Calculated properties

| Crystal | Symmetry | Case | Functional | Remark | Result |
|---|---|---|---|---|---|
| BiSb3S6 | - | 2D slab | HSE06@PBE | doubtful | E_vac − E_CBM 4.9 eV |
| WS3 (tungsten(VI) sulfide) | No. 129 | - | optB88-vdW | doubtful: it includes the strain energy of another functional's geometry | relative energy E_rel (reference: P6/mmm structure) -22.93 meV/atom |
| MoP2 (molybdenum diphosphide) | No. 12 | under uniaxial strain of +2% in the [010] direction | LDA | - | volume per atom 14 Å3/atom |
| HfGeO4 (hafnium germanate) | No. 18 | - | GGA-PBE | - | hole effective mass (harmonic mean over directions) 1.550 m0 |
| Cs2O | R-3m | +3% uniaxial strain along [1-100] | GGA-PBE | doubtful | static dielectric constant 12 |
| KYIn2As2 | No. 25 | under an applied pressure of 3 GPa | GGA-PBE | - | volume per atom 27 Å3/atom |
| Pt2Ni2GeSi3 | No. 6 | - | GGA-PBEsol | - | minimum first-shell distance around Ni 2.284 Å; longest Ni bond length in the first coordination shell 2.929 Å |
| NbW3Se8 | No. 187 | (0001) in-plane biaxial strain of +1% | r²SCAN+rVV10 | without LO-TO splitting | maximum zone-center phonon frequency (no LO-TO splitting) 317 1/cm |